Crystal  Symmetry  Case  Theory  Remark  Conduction-band effective mass [m0]
H2O  P42nm  -  LDA  -  0.42
orthorhombic Hf₃TiO₈  Immm, no. 71  biaxial ε∥ = +2.25%, (001) plane  GGA-PBEsol  doubtful  1.44
trigonal Mg₂CdZn₃Se₆  P3m1, no. 156  -  WC  -  0.12
orthorhombic W₂S₃Te  Pmc2₁, no. 26  uniaxially strained by -3.6% along [100]  LDA  doubtful  0.46
orthorhombic SnGeSi₂O₈  Pmmm, no. 47  +2.4% axial strain along [010] at fixed cross-section  rSCAN  -  0.31
orthorhombic LaPb₂NbO₆  Pmm2, no. 25  -  r²SCAN  -  0.41
orthorhombic Mg₂Cd₃O₅  Imm2, no. 44  lattice parameters set to Mg₂Zn₃O₅ values  optB88-vdW  -  0.20
orthorhombic Cu₂GaAlO₄  Pnnm, no. 58  -4.5% (001) biaxial strain, out-of-plane dimension fixed  GGA-PBEsol  -  0.68
Ba2ZrPbO6  P4/mmm  +2.4% biaxial strain in the (001) plane  AM05  doubtful: the gap is so narrow that the bands may be inverted  0.18
Na2O  Pnma  +3% uniaxial strain along [100]  GGA-PBE  -  0.29
triclinic Al₅InWO₁₂  P1, no. 1  -  GGA-PBEsol  -  2.82
MgZn2S3  Cc  +5.4% shear strain between [001] and [010]  GGA-PBEsol  -  0.19
CSiO4  P-6m2  -  LDA  -  0.70
trigonal HgMg₃S₃Se  P3m1, no. 156  -  PBEsol+SOC  -  0.17
orthorhombic LiBiTeO₆  Imma, no. 74  -  r2SCAN+rVV10  -  0.37
tetragonal LuZnAlC₂  P4̄m2, no. 115  -  GGA-PBE  -  0.42
tetragonal PZT 50/50 (Pb₂ZrTiO₆)  P4/mmm, no. 123  under an applied pressure of 6 GPa  GGA-PBE  doubtful  0.77
monoclinic HfWO₅  Pm, no. 6  [010], [001] shear strain component = +1.2%  AM05  -  0.68
monoclinic Pb₆S₃SeTe₂  C2/m, no. 12  -  GGA-PBE  doubtful  0.15
Ca2BiNbO6  Pmm2  -  GGA-PBEsol  doubtful  2.26
monoclinic MgCd₇Se₃Te₅  Cm, no. 8  -  GGA-PBE  -  0.07
double perovskite barium indium tantalate  -  -  GGA-PBEsol  doubtful  2.41
Ag2Bi2SO3  Imm2  -  r2SCAN+D3(BJ)  -  0.39
monoclinic SnSiO₄  C2/c, no. 15  -  GGA-PBEsol  -  0.50
rhombohedral InScO₃  R3̄c, no. 167  -  r²SCAN  -  0.37
tetragonal Hf₃ZrO₈  P4̄2m, no. 111  uniaxially strained by -1% along [001]  r²SCAN  -  0.91
ScGe2SbTe5  P3m1  -  r²SCAN  -  0.37
rhombohedral NaCuTaNbO₆  R3, no. 146  -  LDA  -  0.83
monoclinic molybdenum dibromide dioxide (MoO₂Br₂)  Cc, no. 9  [001], [010] shear strain component = +4.5%  LDA  -  0.60
orthorhombic TiZr₂O₆  Immm, no. 71  -  revPBE  doubtful  2.24
PdBrCl  Cc  +1% uniaxial strain along [100]  rev-vdW-DF2  -  0.66
SnPbCl4  P2/m  -  rev-vdW-DF2  -  0.53